Simulation summary

When PbHgS2 in R3m is calculated with r2SCAN, the lattice constant a is 4.104 Å and the unit-cell parameter c is 22.60 Å.